{"compound": "C on Si's site near the interface of SiO2 on 4H-SiC(1-100)", "system": "0.3 Å into the 4H-SiC from interface 2, at a site bonded to 3 C + 1 O", "method": "hybrid DFT (HSE06)", "remark": "one site in one model; includes a wider rearrangement of the stack; this method missed its lab check", "(+2/0) charge transition level above the VBM of 4H-SiC [eV]": 0.57, "+2/0 charge-transition level with respect to the 4H-SiC CBM, positive below it [eV]": 2.57, "ε(+2/0) − E_VBM, a-SiO2 [eV]": 3.06, "CTL (+2/0) depth below the a-SiO2 CBM [eV]": 4.41}